Computed values

rev-vdW-DF2 predicts that monoclinic YCCl [C2/m, #12] has an atomic volume of 19.6 Å³/atom.

r2SCAN+rVV10 gives BaHgSn2 [Cmcm] an atomic volume of 30.8 Å³/atom.

r2SCAN+U predicts that triclinic SrFeSbO5 [P-1, #2] has an atomic volume of 13.6 Å³/atom.

DFT (r2SCAN) predicts that tetragonal Ba4Hf3O10 [I4/mmm, #139] has an atomic volume of 15.4 Å³/atom.